Relaxed structures from a DFT study of SiH4 adsorbed on Mo(321) precovered with 3.0 (CH3)3CN per nm²

They can include metastable forms and reference structures, such as a clean host or a free molecule. Learned potentials proposed many of the starting structures, and made any amorphous part.

A slab (C20H49Mo99N5Si), relaxed in rev-vdW-DF2 with the first 45 atoms held:
174
Lattice="13.6343 0 0 -5.9991 12.2436 0 0 0 27.5" pbc="T T F"
Mo 0 0 6
Mo 2.363 1.36 6
Mo 4.727 2.721 6
Mo 7.09 4.081 6
Mo 9.453 5.442 6
Mo -1.818 6.802 6
Mo 0.545 8.162 6
Mo 2.909 9.523 6
Mo 5.272 10.883 6
Mo 9.271 0.291 6.841
Mo 11.635 1.652 6.841
Mo 0.364 3.012 6.841
Mo 2.727 4.373 6.841
Mo 5.09 5.733 6.841
Mo 7.453 7.093 6.841
Mo -3.818 8.454 6.841
Mo -1.454 9.814 6.841
Mo 0.909 11.175 6.841
Mo 4.908 0.583 7.683
Mo 7.272 1.943 7.683
Mo 9.635 3.304 7.683
Mo -1.636 4.664 7.683
Mo 0.727 6.025 7.683
Mo 3.09 7.385 7.683
Mo 5.454 8.745 7.683
Mo 7.817 10.106 7.683
Mo -3.454 11.466 7.683
Mo 0.545 0.875 8.525
Mo 2.909 2.235 8.525
Mo 5.272 3.595 8.525
Mo 7.635 4.956 8.525
Mo 9.998 6.316 8.525
Mo -1.272 7.677 8.525
Mo 1.091 9.037 8.525
Mo 3.454 10.397 8.525
Mo 5.817 11.758 8.525
Mo 9.817 1.166 9.366
Mo 12.18 2.526 9.366
Mo 0.909 3.887 9.366
Mo 3.272 5.247 9.366
Mo 5.636 6.608 9.366
Mo 7.999 7.968 9.366
Mo -3.272 9.328 9.366
Mo -0.909 10.689 9.366
Mo 1.454 12.049 9.366
Mo 3.088 0.115 10.213
Mo 5.432 1.465 10.217
Mo 7.81 2.83 10.205
Mo 10.171 4.191 10.216
Mo -1.089 5.557 10.216
Mo 1.275 6.917 10.216
Mo 3.632 8.278 10.216
Mo 5.98 9.63 10.225
Mo -5.265 11.002 10.216
Mo 5.83 4.48 11.026
Mo 12.381 0.417 11.072
Mo 1.121 1.776 11.079
Mo 3.472 3.15 11.099
Mo 8.2 5.855 11.061
Mo -3.061 7.217 11.058
Mo -0.699 8.593 11.052
Mo 1.676 9.925 11.067
Mo 4.018 11.3 11.092
Mo 7.997 0.679 11.849
Mo 10.36 2.07 11.892
Mo -0.927 3.41 11.853
Mo 1.455 4.781 11.923
Mo 3.829 6.189 11.876
Mo 6.15 7.49 11.862
Mo 8.526 8.837 11.859
Mo -2.737 10.23 11.909
Mo -0.373 11.598 11.892
Mo 6.09 2.323 12.723
Mo 8.401 3.68 12.735
Mo -0.532 6.397 12.738
Mo 6.623 10.509 12.726
Mo 10.771 5.046 12.772
Mo 1.848 7.791 12.778
Mo -4.707 11.829 12.766
Mo 3.645 0.976 12.853
Mo 4.228 9.169 12.905
Mo -2.572 8.046 13.428
Mo 12.879 1.274 13.464
Mo 1.529 2.63 13.525
Mo 3.983 3.95 13.508
Mo 6.331 5.303 13.463
Mo 8.723 6.728 13.459
Mo -0.206 9.399 13.466
Mo 2.066 10.836 13.513
Mo 4.508 12.114 13.518
Mo 6.218 0.235 14.234
Mo 8.548 1.591 14.347
Mo 10.953 2.893 14.321
Mo 2.005 5.656 14.348
Mo 6.804 8.278 14.292
Mo -4.562 9.669 14.349
Mo -0.375 4.263 14.366
Mo 4.27 6.894 14.405
Mo -2.159 10.903 14.363
N 3.311 2.241 14.542
N 3.778 10.452 14.584
H 6.581 4.739 15.233
H 7.772 9.162 15.609
H 5.652 1.729 15.82
N 9.595 2.508 15.752
N 0.744 5.185 15.786
Si 6.381 6.303 15.794
N -3.321 10.19 15.822
H 2.735 8.435 15.932
H 4.672 0.157 15.98
C 3.514 2.046 16.007
H 4.577 8.282 16.05
H 2.103 0.388 16.148
H 4.701 6.148 16.069
C 3.843 10.293 16.067
H 6.024 10.257 16.115
C 4.777 1.227 16.304
H 4.647 3.884 16.318
H 1.383 1.999 16.396
C 3.658 8.818 16.402
H 1.72 10.703 16.42
H 5.322 11.871 16.368
H 2.88 4.06 16.5
H 9.056 5.005 16.507
H 2.778 12.141 16.53
C 2.272 1.378 16.595
H -0.416 7.422 16.63
H -2.872 7.721 16.595
C 5.19 10.798 16.593
C 3.733 3.397 16.694
H -1.578 6.083 16.663
H 7.204 3.237 16.822
C 2.708 11.066 16.757
H 10.706 4.618 17.038
H 9.068 8.008 17.037
C 9.336 2.936 17.133
C 9.642 4.437 17.245
C 0.449 5.513 17.19
H 6.748 5.957 17.213
C -0.71 6.513 17.181
H -1.106 9.66 17.243
C -3.287 9.763 17.235
C -3.527 8.244 17.305
H 4.996 1.188 17.382
H 7.628 1.61 17.441
H -0.768 3.719 17.397
H 1.908 7.106 17.391
C 7.868 2.684 17.504
H 3.614 8.633 17.487
H 8.255 10.275 17.566
H 2.379 1.271 17.687
H 5.26 10.659 17.684
H 11.304 2.246 17.77
H 3.839 3.265 17.784
C -1.917 10.104 17.843
H 2.773 10.934 17.85
C 0.039 4.236 17.94
H 2.526 5.522 17.917
C 1.641 6.171 17.898
H -1.769 11.192 17.881
H 0.888 3.543 18.027
C -4.403 10.45 18.043
H 9.999 1.076 18.075
C 10.255 2.145 18.081
H -4.242 11.531 18.124
H -1.004 6.791 18.206
H 9.41 4.814 18.254
H -3.328 7.866 18.32
H 7.661 3.019 18.533
H 1.368 6.411 18.938
H -1.843 9.716 18.871
H -0.319 4.478 18.953
H 10.155 2.521 19.112
H -4.433 10.029 19.06

A slab (C20H49Mo99N5Si), relaxed in rev-vdW-DF2 with the first 45 atoms held:
174
Lattice="13.6343 0 0 -5.9991 12.2436 0 0 0 27.5" pbc="T T F"
Mo 0 0 6
Mo 2.363 1.36 6
Mo 4.727 2.721 6
Mo 7.09 4.081 6
Mo 9.453 5.442 6
Mo -1.818 6.802 6
Mo 0.545 8.162 6
Mo 2.909 9.523 6
Mo 5.272 10.883 6
Mo 9.271 0.291 6.841
Mo 11.635 1.652 6.841
Mo 0.364 3.012 6.841
Mo 2.727 4.373 6.841
Mo 5.09 5.733 6.841
Mo 7.453 7.093 6.841
Mo -3.818 8.454 6.841
Mo -1.454 9.814 6.841
Mo 0.909 11.175 6.841
Mo 4.908 0.583 7.683
Mo 7.272 1.943 7.683
Mo 9.635 3.304 7.683
Mo -1.636 4.664 7.683
Mo 0.727 6.025 7.683
Mo 3.09 7.385 7.683
Mo 5.454 8.745 7.683
Mo 7.817 10.106 7.683
Mo -3.454 11.466 7.683
Mo 0.545 0.875 8.525
Mo 2.909 2.235 8.525
Mo 5.272 3.595 8.525
Mo 7.635 4.956 8.525
Mo 9.998 6.316 8.525
Mo -1.272 7.677 8.525
Mo 1.091 9.037 8.525
Mo 3.454 10.397 8.525
Mo 5.817 11.758 8.525
Mo 9.817 1.166 9.366
Mo 12.18 2.526 9.366
Mo 0.909 3.887 9.366
Mo 3.272 5.247 9.366
Mo 5.636 6.608 9.366
Mo 7.999 7.968 9.366
Mo -3.272 9.328 9.366
Mo -0.909 10.689 9.366
Mo 1.454 12.049 9.366
Mo 3.1 0.118 10.224
Mo 5.433 1.454 10.237
Mo 7.807 2.821 10.211
Mo 10.169 4.204 10.213
Mo -1.089 5.564 10.216
Mo 1.274 6.925 10.195
Mo 3.622 8.26 10.228
Mo 5.995 9.638 10.207
Mo -5.266 11.001 10.222
Mo 5.837 4.476 11.03
Mo 12.394 0.422 11.059
Mo 1.121 1.779 11.063
Mo 3.481 3.137 11.095
Mo 8.201 5.843 11.068
Mo -3.065 7.242 11.065
Mo -0.692 8.58 11.066
Mo 1.667 9.943 11.099
Mo 4.016 11.293 11.069
Mo 10.342 2.042 11.845
Mo 7.994 0.695 11.899
Mo -0.953 3.436 11.882
Mo 1.464 4.811 11.877
Mo 3.836 6.137 11.875
Mo 6.19 7.503 11.868
Mo 8.52 8.846 11.854
Mo -2.74 10.262 11.921
Mo -0.363 11.569 11.904
Mo -0.544 6.437 12.74
Mo 4.306 9.122 12.75
Mo 6.086 2.291 12.758
Mo 8.426 3.682 12.755
Mo 10.725 5.048 12.752
Mo 1.86 7.775 12.844
Mo 6.588 10.527 12.77
Mo -4.703 11.838 12.755
Mo 3.668 0.993 12.919
Mo 12.85 1.27 13.429
Mo -2.573 8.067 13.444
Mo 1.491 2.652 13.474
Mo 3.974 3.922 13.505
Mo 6.361 5.289 13.507
Mo 8.725 6.72 13.469
Mo -0.26 9.456 13.533
Mo 2.172 10.721 13.539
Mo 4.518 12.146 13.456
Mo 4.329 6.916 14.249
Mo 8.613 1.495 14.303
Mo -0.389 4.29 14.308
Mo 1.943 5.567 14.293
Mo 6.817 8.367 14.277
Mo -4.56 9.699 14.349
Mo 6.215 0.189 14.431
Mo 10.902 2.895 14.369
Mo -2.149 11.018 14.399
N 3.174 2.325 14.584
N 1.492 8.993 14.552
H 6.186 4.615 15.183
N 7.488 0.889 15.84
N -1.629 3.793 15.781
Si 6.441 6.33 15.762
H 0.781 6.765 15.789
N -3.376 10.286 15.831
H 1.792 0.469 16.032
C 1.637 8.749 16.014
H 3.814 8.928 16.005
H 0.921 2.024 16.14
C 3.094 2.215 16.067
H 4.803 6.416 16.057
H 2.633 6.802 16.053
H 6.759 7.972 16.099
H 4.334 0.435 16.239
H 5.228 1.996 16.204
H 2.181 4.172 16.341
C 1.638 7.252 16.321
H 2.961 10.449 16.323
H -0.497 8.858 16.379
C 1.82 1.473 16.476
H 3.983 4.187 16.46
C 2.939 9.366 16.527
H 0.344 10.419 16.529
C 4.325 1.496 16.583
C 3.075 3.615 16.704
C 0.427 9.343 16.738
H 7.716 3.282 16.829
H 10.126 5.449 16.762
H 9.527 7.866 16.815
H 9.854 1.634 16.85
H -1.106 6.214 16.855
H 7.873 9.73 17.035
H 6.865 5.879 17.126
H -2.371 8.134 17.096
H 9.699 3.777 17.176
C -1.797 4.182 17.188
C 7.77 1.139 17.272
C -3.592 9.941 17.251
H 3.598 12.176 17.278
C 10.379 4.601 17.417
H 0.17 5.079 17.394
H 1.507 7.045 17.394
C -3.379 8.425 17.425
C 9.28 0.96 17.508
C -0.885 5.366 17.521
H -5.241 11.358 17.536
H 1.768 1.382 17.575
C 7.389 2.596 17.624
H 3.061 9.201 17.61
H 4.353 1.479 17.683
H 6.307 2.719 17.747
C -5.039 10.286 17.657
H 11.692 2.084 17.805
H 2.986 3.543 17.801
H 0.502 9.193 17.828
H -1.582 10.531 17.865
H 5.968 0.117 18.007
H -0.327 2.796 17.996
C -1.404 2.997 18.089
H -2.826 11.778 18.14
C 7.042 0.176 18.221
C -2.624 10.7 18.166
H 1.467 11.41 18.155
H 10.211 4.897 18.466
H -3.502 8.131 18.48
H 9.54 1.186 18.554
H 7.868 2.893 18.57
H -1.033 5.691 18.565
H 8.42 10.012 18.71
H 12.009 3.226 19.143
H -2.742 10.358 19.206
H 7.163 0.522 19.26

A slab (C20H49Mo99N5Si), relaxed in rev-vdW-DF2 with the first 45 atoms held:
174
Lattice="13.6343 0 0 -5.9991 12.2436 0 0 0 27.5" pbc="T T F"
Mo 0 0 6
Mo 2.363 1.36 6
Mo 4.727 2.721 6
Mo 7.09 4.081 6
Mo 9.453 5.442 6
Mo -1.818 6.802 6
Mo 0.545 8.162 6
Mo 2.909 9.523 6
Mo 5.272 10.883 6
Mo 9.271 0.291 6.841
Mo 11.635 1.652 6.841
Mo 0.364 3.012 6.841
Mo 2.727 4.373 6.841
Mo 5.09 5.733 6.841
Mo 7.453 7.093 6.841
Mo -3.818 8.454 6.841
Mo -1.454 9.814 6.841
Mo 0.909 11.175 6.841
Mo 4.908 0.583 7.683
Mo 7.272 1.943 7.683
Mo 9.635 3.304 7.683
Mo -1.636 4.664 7.683
Mo 0.727 6.025 7.683
Mo 3.09 7.385 7.683
Mo 5.454 8.745 7.683
Mo 7.817 10.106 7.683
Mo -3.454 11.466 7.683
Mo 0.545 0.875 8.525
Mo 2.909 2.235 8.525
Mo 5.272 3.595 8.525
Mo 7.635 4.956 8.525
Mo 9.998 6.316 8.525
Mo -1.272 7.677 8.525
Mo 1.091 9.037 8.525
Mo 3.454 10.397 8.525
Mo 5.817 11.758 8.525
Mo 9.817 1.166 9.366
Mo 12.18 2.526 9.366
Mo 0.909 3.887 9.366
Mo 3.272 5.247 9.366
Mo 5.636 6.608 9.366
Mo 7.999 7.968 9.366
Mo -3.272 9.328 9.366
Mo -0.909 10.689 9.366
Mo 1.454 12.049 9.366
Mo 3.1 0.116 10.206
Mo 5.473 1.47 10.198
Mo 7.817 2.821 10.231
Mo 10.175 4.204 10.212
Mo -1.094 5.548 10.207
Mo 1.277 6.929 10.213
Mo 3.647 8.288 10.216
Mo 5.982 9.625 10.249
Mo -5.276 10.995 10.211
Mo 3.487 3.126 11.05
Mo -0.701 8.576 11.007
Mo 12.372 0.407 11.067
Mo 1.118 1.779 11.05
Mo 5.85 4.503 11.091
Mo 8.201 5.86 11.06
Mo -3.072 7.21 11.082
Mo 1.682 9.945 11.088
Mo 4.044 11.298 11.076
Mo -0.91 3.412 11.834
Mo 8.027 0.684 11.914
Mo 10.378 2.049 11.919
Mo 1.432 4.779 11.889
Mo 3.818 6.139 11.871
Mo 6.193 7.514 11.94
Mo 8.552 8.854 11.899
Mo -2.712 10.204 11.879
Mo -0.363 11.608 11.877
Mo 3.669 0.957 12.742
Mo -0.528 6.397 12.728
Mo 1.862 7.794 12.737
Mo -4.69 11.912 12.737
Mo 6.023 2.385 12.841
Mo 8.455 3.7 12.769
Mo 10.768 5.088 12.774
Mo 6.614 10.556 12.797
Mo 4.211 9.204 12.919
Mo 12.956 1.312 13.462
Mo 1.618 2.624 13.452
Mo 3.877 3.959 13.51
Mo 6.353 5.275 13.526
Mo 8.708 6.659 13.546
Mo -2.51 8.082 13.476
Mo -0.174 9.414 13.5
Mo 2.199 10.819 13.514
Mo 10.566 0 13.63
Mo 11.048 2.942 14.247
H -0.766 7.707 14.241
Mo -4.539 9.666 14.215
Mo 6.216 0.128 14.252
Mo 8.498 1.541 14.31
Mo 1.959 5.61 14.321
Mo 4.216 6.802 14.251
Mo 6.634 8.313 14.34
Mo -2.376 11.055 14.291
Mo -0.35 4.267 14.381
N 5.58 3.579 14.564
N 4.734 8.62 14.994
N 8.482 7.977 15.268
N 10.243 1.322 15.383
N 0.705 5.096 15.831
Si -0.361 10.376 15.786
H 2.942 10.64 15.777
H 4.772 1.347 15.938
H 7.805 3.559 15.908
H -2.906 6.46 15.867
H 2.28 8.967 15.908
C 5.661 3.347 16.028
H -2.557 8.232 15.959
H 5.309 11.045 16.044
H 7.204 1.826 16.087
H -1.956 10.745 16.122
H 0.349 11.85 16.069
H 3.61 2.639 16.255
C 4.393 9.128 16.349
C 7.071 2.899 16.401
H 4.371 5.019 16.445
H 6.104 5.427 16.436
C 2.976 9.689 16.358
C 4.636 2.304 16.478
H 10.935 3.654 16.536
H 8.451 5.602 16.548
C -3.069 7.38 16.456
H -0.921 1.937 16.559
C 9.069 7.68 16.614
H 6.443 9.797 16.574
H 12.389 0.208 16.679
C 5.372 4.667 16.744
C 5.42 10.184 16.719
C 10.597 1.493 16.829
H -0.191 7.365 16.942
H 1.58 7.34 17.018
C 12.087 1.185 17.07
H 3.776 7.159 17.063
H -4.298 9.801 17.094
C 10.372 2.969 17.208
H 9.317 3.245 17.165
C 8.406 6.454 17.245
H -0.069 9.871 17.172
C 0.656 5.389 17.27
C 4.474 7.964 17.347
H -1.503 5.211 17.4
H -2.586 7.259 17.439
H 5.492 7.549 17.373
H 2.631 9.928 17.378
H 7.232 2.913 17.491
H 7.355 6.656 17.491
C 0.669 6.912 17.456
C 8.906 8.891 17.548
H 3.792 11.828 17.544
H 8.632 0.918 17.574
H 4.728 2.107 17.559
H 2.803 5.197 17.593
C 9.686 0.652 17.734
H -0.612 3.72 17.819
H 1.899 3.674 17.778
H 5.401 4.557 17.84
H 7.849 9.082 17.778
H 5.324 10.513 17.765
C -0.611 4.814 17.902
C 1.87 4.758 17.966
H 12.32 1.218 18.147
H 10.743 3.169 18.225
H 8.926 6.175 18.177
H 4.207 8.302 18.361
H 0.63 7.181 18.524
H -4.203 8.707 18.499
H 9.93 0.842 18.792
H -0.667 5.08 18.97
H 1.819 4.927 19.054

A slab (C20H49Mo99N5Si), relaxed in rev-vdW-DF2 with the first 45 atoms held:
174
Lattice="13.6343 0 0 -5.9991 12.2436 0 0 0 27.5" pbc="T T F"
Mo 0 0 6
Mo 2.363 1.36 6
Mo 4.727 2.721 6
Mo 7.09 4.081 6
Mo 9.453 5.442 6
Mo -1.818 6.802 6
Mo 0.545 8.162 6
Mo 2.909 9.523 6
Mo 5.272 10.883 6
Mo 9.271 0.291 6.841
Mo 11.635 1.652 6.841
Mo 0.364 3.012 6.841
Mo 2.727 4.373 6.841
Mo 5.09 5.733 6.841
Mo 7.453 7.093 6.841
Mo -3.818 8.454 6.841
Mo -1.454 9.814 6.841
Mo 0.909 11.175 6.841
Mo 4.908 0.583 7.683
Mo 7.272 1.943 7.683
Mo 9.635 3.304 7.683
Mo -1.636 4.664 7.683
Mo 0.727 6.025 7.683
Mo 3.09 7.385 7.683
Mo 5.454 8.745 7.683
Mo 7.817 10.106 7.683
Mo -3.454 11.466 7.683
Mo 0.545 0.875 8.525
Mo 2.909 2.235 8.525
Mo 5.272 3.595 8.525
Mo 7.635 4.956 8.525
Mo 9.998 6.316 8.525
Mo -1.272 7.677 8.525
Mo 1.091 9.037 8.525
Mo 3.454 10.397 8.525
Mo 5.817 11.758 8.525
Mo 9.817 1.166 9.366
Mo 12.18 2.526 9.366
Mo 0.909 3.887 9.366
Mo 3.272 5.247 9.366
Mo 5.636 6.608 9.366
Mo 7.999 7.968 9.366
Mo -3.272 9.328 9.366
Mo -0.909 10.689 9.366
Mo 1.454 12.049 9.366
Mo 3.108 0.106 10.242
Mo 5.442 1.454 10.238
Mo 7.808 2.827 10.213
Mo 10.17 4.196 10.212
Mo -1.092 5.561 10.212
Mo 1.267 6.922 10.203
Mo 3.633 8.274 10.227
Mo 5.994 9.65 10.209
Mo -5.252 11.002 10.219
Mo -0.711 8.585 11.021
Mo 12.392 0.42 11.057
Mo 1.129 1.771 11.065
Mo 3.488 3.127 11.091
Mo 5.846 4.496 11.062
Mo 8.2 5.829 11.073
Mo -3.067 7.233 11.056
Mo 1.646 9.941 11.062
Mo 4.004 11.277 11.075
Mo 8.528 8.85 11.833
Mo 8.023 0.696 11.941
Mo 10.332 2.04 11.862
Mo -0.947 3.422 11.882
Mo 1.469 4.796 11.883
Mo 3.826 6.136 11.874
Mo 6.191 7.491 11.911
Mo -2.721 10.233 11.941
Mo -0.363 11.594 11.902
Mo 10.741 5.046 12.741
Mo -0.554 6.437 12.722
Mo 1.811 7.816 12.739
Mo 6.571 10.507 12.748
Mo 6.104 2.419 12.76
Mo 8.397 3.746 12.794
Mo 4.189 9.134 12.759
Mo -4.687 11.824 12.783
Mo 3.659 0.996 12.984
Mo 12.868 1.28 13.431
Mo 8.763 6.727 13.432
Mo -2.589 8.071 13.438
Mo 1.503 2.646 13.479
Mo 3.998 3.94 13.51
Mo -0.179 9.402 13.538
Mo 4.6 12.153 13.485
Mo 6.319 5.349 13.581
Mo 2.214 10.777 13.635
Mo 6.15 0.243 14.241
Mo 1.939 5.649 14.206
Mo 4.191 6.915 14.244
Mo 6.787 8.266 14.229
Mo 8.642 1.472 14.323
Mo -0.417 4.265 14.284
Mo -4.617 9.665 14.339
Mo 10.87 2.903 14.372
N 3.192 2.357 14.611
Mo -2.207 10.959 14.572
N 3.334 11.87 15.113
H -0.317 8.711 15.204
N 5.923 6.664 15.306
Si 0.124 10.413 15.731
N -1.627 3.759 15.777
N -3.499 10.187 15.887
H 5.879 11.222 15.941
H 0.625 12.006 15.978
C 3.16 2.317 16.101
H 4.171 9.451 16.092
H 1.267 1.244 16.151
H 2.965 4.508 16.196
H -1.386 10.829 16.182
H 2.691 0.201 16.277
H 4.989 1.177 16.305
H 5.251 2.938 16.254
H 11.506 0.659 16.409
H 1.434 3.595 16.383
H 7.036 4.411 16.352
H 8.213 5.736 16.363
C 3.791 11.546 16.503
C 2.28 1.173 16.584
C 4.583 2.153 16.638
C 2.507 3.602 16.641
C 5.291 11.846 16.637
H -1.112 6.212 16.722
C 6.181 6.381 16.746
H 2.539 9.753 16.727
H 9.412 7.807 16.785
C 3.59 10.057 16.808
C 7.307 5.355 16.856
H 10.155 5.362 16.895
H 7.447 8.126 16.892
H 7.823 10.104 17.044
H 4.686 4.849 17.064
H 0.502 9.974 17.112
C -1.708 4.166 17.187
H -2.508 8.021 17.177
H 9.15 1.24 17.265
H 9.81 3.662 17.304
H 0.234 5.186 17.28
H 4.062 6.512 17.266
C -3.65 9.855 17.322
C -0.834 5.411 17.425
C 4.928 5.847 17.436
C 6.594 7.686 17.426
H 5.769 8.412 17.42
C 9.025 0.171 17.515
C 10.474 4.516 17.518
C -3.527 8.327 17.459
H 1.952 12.187 17.523
H 2.203 1.189 17.684
H 4.605 2.159 17.741
H 2.601 3.673 17.737
H 5.632 11.634 17.664
H -0.22 2.684 17.792
H 3.934 9.832 17.831
C -5.033 10.374 17.771
H -5.023 11.47 17.844
H 7.544 5.136 17.91
H 11.728 2.151 17.998
C -1.228 3.011 18.082
H -1.607 10.006 18.123
H -2.491 11.556 18.117
C -2.592 10.473 18.256
H 9.422 0.012 18.53
H -0.964 5.785 18.454
H 5.095 5.777 18.523
H 6.902 7.513 18.471
H -3.717 8.002 18.495
H 10.361 4.794 18.579
H 8.326 9.96 18.754
H -1.203 3.332 19.135
H -2.904 10.293 19.298

A slab (C20H49Mo99N5Si), relaxed in rev-vdW-DF2 with the first 45 atoms held:
174
Lattice="13.6343 0 0 -5.9991 12.2436 0 0 0 27.5" pbc="T T F"
Mo 0 0 6
Mo 2.363 1.36 6
Mo 4.727 2.721 6
Mo 7.09 4.081 6
Mo 9.453 5.442 6
Mo -1.818 6.802 6
Mo 0.545 8.162 6
Mo 2.909 9.523 6
Mo 5.272 10.883 6
Mo 9.271 0.292 6.842
Mo 11.635 1.652 6.842
Mo 0.364 3.012 6.842
Mo 2.727 4.373 6.842
Mo 5.09 5.733 6.842
Mo 7.453 7.094 6.842
Mo -3.818 8.454 6.842
Mo -1.454 9.814 6.842
Mo 0.909 11.175 6.842
Mo 4.908 0.583 7.683
Mo 7.272 1.943 7.683
Mo 9.635 3.304 7.683
Mo -1.636 4.664 7.683
Mo 0.727 6.025 7.683
Mo 3.09 7.385 7.683
Mo 5.454 8.745 7.683
Mo 7.817 10.106 7.683
Mo -3.454 11.466 7.683
Mo 0.545 0.874 8.525
Mo 2.909 2.235 8.525
Mo 5.272 3.595 8.525
Mo 7.635 4.956 8.525
Mo 9.998 6.316 8.525
Mo -1.272 7.676 8.525
Mo 1.091 9.037 8.525
Mo 3.454 10.397 8.525
Mo 5.817 11.758 8.525
Mo 9.817 1.166 9.366
Mo 12.18 2.526 9.366
Mo 0.909 3.887 9.366
Mo 3.272 5.247 9.366
Mo 5.636 6.608 9.366
Mo 7.999 7.968 9.366
Mo -3.272 9.328 9.366
Mo -0.909 10.689 9.366
Mo 1.454 12.049 9.366
Mo 3.086 0.117 10.217
Mo 5.45 1.466 10.211
Mo 7.822 2.836 10.213
Mo 10.179 4.191 10.203
Mo -1.083 5.55 10.223
Mo 1.282 6.919 10.22
Mo 3.657 8.284 10.228
Mo 6.018 9.639 10.217
Mo -5.271 10.984 10.237
Mo 5.846 4.499 11.032
Mo -3.048 7.212 11.04
Mo 12.395 0.414 11.098
Mo 1.112 1.769 11.07
Mo 3.472 3.12 11.079
Mo 8.199 5.857 11.064
Mo -0.71 8.56 11.07
Mo 1.67 9.947 11.068
Mo 4.029 11.3 11.067
Mo 7.976 0.715 11.9
Mo 10.386 2.074 11.902
Mo -0.895 3.419 11.89
Mo 1.464 4.771 11.909
Mo 3.837 6.126 11.897
Mo 6.2 7.522 11.91
Mo 8.586 8.854 11.901
Mo -2.704 10.216 11.915
Mo -0.367 11.571 11.85
Mo 6.026 2.344 12.742
Mo 10.741 5.098 12.749
Mo 3.677 1.013 12.783
Mo 8.36 3.739 12.756
Mo -0.518 6.432 12.791
Mo 1.84 7.817 12.756
Mo 4.212 9.12 12.784
Mo -4.625 11.864 12.788
Mo 6.576 10.552 12.871
Mo 4.055 3.964 13.445
Mo 12.903 1.204 13.543
Mo 6.343 5.332 13.538
Mo 8.793 6.702 13.465
Mo -0.122 9.446 13.468
Mo 2.172 10.796 13.461
Mo 4.425 12.169 13.518
Mo 1.581 2.586 13.585
Mo -2.526 8.06 13.578
Mo 10.847 2.915 14.228
Mo 2.03 5.546 14.217
Mo 6.805 8.237 14.236
Mo -2.067 11.03 14.238
Mo 8.513 1.565 14.321
Mo -0.519 4.188 14.254
Mo 4.262 6.893 14.272
Mo -4.574 9.627 14.298
Mo 6.16 0.175 14.352
N 6.138 11.774 14.585
N 1.266 3.908 15.286
N 6.075 6.582 15.301
N -2.757 9.321 15.312
N 7.331 0.915 15.793
H 8.018 4.686 15.957
H 8.606 6.367 16.048
H 5.693 9.402 15.965
H -0.595 7.791 16.101
H 7.944 10.251 16.147
H 4.29 10.468 16.074
C 6.195 11.53 16.051
H -5.3 12.024 16.103
H 3.693 3.393 16.286
H -0.231 9.532 16.277
H 2.773 1.88 16.387
H 5.662 4.16 16.427
C 5.323 10.336 16.433
H 10.55 0.599 16.547
H 12.112 1.435 16.453
C 7.966 5.615 16.547
C 7.637 11.272 16.5
C 6.527 6.13 16.646
H -2.888 6.909 16.601
C 1.579 3.669 16.719
C -0.806 8.689 16.705
C -2.31 9.004 16.698
C 11.621 0.508 16.786
C 2.886 2.883 16.832
H 0.433 1.849 16.929
H 2.449 5.668 16.947
C 5.63 4.997 17.143
H -0.512 3.333 17.211
H 4.589 5.34 17.235
C -3.068 7.79 17.239
H -2.117 11.121 17.178
H 5.17 0.38 17.269
C 7.281 0.9 17.26
H 9.485 7.991 17.259
H 7.125 8.116 17.334
H 5.491 2.123 17.379
C 0.466 2.852 17.372
H 10.825 4.173 17.393
C 1.682 5.032 17.427
H 0.719 5.566 17.371
H 1.129 10.971 17.356
H 2.798 11.583 17.432
H 9.218 1.875 17.53
H 7.833 2.992 17.483
H 8.39 5.428 17.546
H 5.323 10.184 17.525
C 6.459 7.294 17.642
C -2.596 10.219 17.592
H 7.716 11.237 17.599
C 5.834 1.136 17.712
H 5.432 7.685 17.712
H -0.441 8.516 17.731
H -3.677 10.408 17.657
C 8.171 2.01 17.838
C 1.766 11.771 17.76
H 11.735 0.413 17.879
H 3.191 2.77 17.886
H 5.966 4.633 18.128
H -2.739 7.558 18.265
H 0.635 2.752 18.456
H 1.954 4.91 18.487
H 6.771 6.957 18.643
H -2.208 10.061 18.611
H 5.746 1.08 18.81
H 8.131 2.003 18.94
Si 10.992 4.258 18.877
H 1.734 11.728 18.86
H -1.502 5.165 19.198
H 11.272 2.9 19.427
H 9.746 4.794 19.497
